DFT results

[derived from HSE06, and from the study of doping limits (r2SCAN+rVV10, against HSE06's band edges)] Ba2As2S5 (Pca2_1, No. 29): energy difference between the n-type and p-type doping limits = 2.01 eV
[r²SCAN] Ta5Mo4Mn (P4/mmm, No. 123): calculated band-gap energy = 0.00 eV
[r²SCAN] LuYO2(O2) (Cm), (11-1) surface: surface energy γ = 1.02 J m⁻²
[r²SCAN] Y2Ru2Ga (Immm, No. 71), (0 0 1) surface plane: surface energy γ = 1.29 J m⁻²
[PET-MAD, by classical dynamics at 300 K] Ta3Ru5B2 (P4/mbm), temperature: 1600: linear expansion coefficient α at 300 K from uMLIP molecular dynamics = 7.7 ×10⁻⁶ K⁻¹
[HSE] MnW7(P2O7)8 (P-1, No. 2): calculated lowest direct bandgap = 0.99 eV, D_calc = 4.24 g/cc, decomposition energy ΔE_d (compound minus competing phases) = 9 meV per atom
[r2SCAN+U] Sr15Ni16NbO48 (P1, No. 1): volume = 12.1 Å^3/atom
[r²SCAN] Au7CdAl2 (I4/mmm), (110) surface: surface energy γ = 0.87 J m⁻²
[r2SCAN+rVV10] Ba2ZnSb2 (Ibam, No. 72), (1 1 0) surface plane: surface energy γ = 0.56 J m⁻²
[r2SCAN+rVV10] BaPt (P63/mmc): D_calc = 9.24 g/cc, decomposition energy ΔE_d (compound minus competing phases) = -31 meV per atom, crystal binding energy relative to isolated atoms = 5.03 eV atom⁻¹, DOS at the Fermi level = 0.24 per eV per atom
[r²SCAN] LaPd5 (P6/mmm), (11-21) surface: surface energy γ = 1.40 J m⁻²
[GGA-PBEsol] Sc31PdAg32 (Im-3m, No. 229): volume = 19.2 Å^3/atom
[r²SCAN] Ti2In2C (P-3m1, No. 164), nonmagnetic calculation: heat of formation = -0.55 eV atom⁻¹
[r²SCAN] CaMgS2 (R-3m, No. 166): modulus of elasticity in shear = 45 GPa, Young's modulus of elasticity = 112 GPa
[r²SCAN] RbP3O8 (Pc, No. 7), (0 1 0) surface plane: surface energy γ = 0.73 J m⁻²
[r2SCAN+D4] TaPtTe5 (Cmcm, No. 63): calculated band-gap energy = 0.00 eV
[r2SCAN+rVV10] GaSiO3 (C2/c, No. 15): electron DOS mass = 3.39 m_0, valence-band DOS effective mass = 5.36 m_0, smallest splitting between the lowest and next conduction bands near the conduction band minimum = 0.68 eV, minimum directional electron effective mass = 1.41 m_0, effective electron mass m_n* in the direction of largest mass = 5.75 m_0, absolute CBM offset between spin channels = 0.00 eV
[r²SCAN] BaMgPF (P4/nmm, No. 129), (1 0 3) surface plane: surface energy γ = 0.70 J m⁻²
[r2SCAN+rVV10] Be2SnSiP4 (I-4, No. 82): heat of formation = -0.36 eV atom⁻¹
[HSE] Bi2TeS2 (Pnma): calculated lowest direct bandgap = 1.76 eV
[r²SCAN] HfZrO4 (hafnium zirconate) (P-4m2, No. 115), neutral Vac_O, O-rich growth conditions: formation enthalpy = 6.21 eV
[HSE06, as a correction to r2SCAN+rVV10] Sc3BO6 (Cmc21), (021) surface: HSE06-calculated ionization energy (IE) = 7.22 eV, HSE06 electron affinity of the most stable surface = 1.56 eV
[rev-vdW-DF2] AcSnO (P4/nmm): heat of formation = -2.24 eV atom⁻¹
[GGA-PBEsol] NaMg4Pd5 (P4/mmm): volume = 16.1 Å^3/atom
[r²SCAN] GeSi7 (P-43m, No. 215), B_i: binding energy of an extra boron atom to the host lattice = -3.96 eV
[r2SCAN+rVV10] CsSbTeO6 (Imma): modulus of elasticity in shear = 91 GPa, Young's modulus of elasticity = 223 GPa
[r²SCAN] Mg5Tc2 (I4/mmm): volume = 19.1 Å^3/atom
[r²SCAN] MgRu2P (Fm-3m, No. 225), (1 1 0) surface plane, slab: large: H2O adsorption energy using the regularized-restored SCAN (r²SCAN) functional = -0.84 eV, NH3 adsorption energy using the regularized-restored SCAN (r²SCAN) functional = -0.94 eV, E_ads(H2O) − E_ads(NH3) (r2SCAN) = 0.104 eV
[r²SCAN] U2Al (C2/m): heat of formation = -0.08 eV atom⁻¹
[r2SCAN+rVV10] tetragonal InTe (I4/mcm): D_calc = 6.28 g/cc, crystal binding energy relative to isolated atoms = 2.95 eV atom⁻¹, DOS at the Fermi level = 0.024 per eV per atom [observed: density 6.29 g/cm³ (tetragonal)]
[r²SCAN] M-YTaO4 (C2/c), neutral O vacancy, O-rich: formation enthalpy = 6.38 eV
[r²SCAN] Zn2Sn2As3P (C2, No. 5): modulus of elasticity in shear = 38 GPa, Young's modulus of elasticity = 94 GPa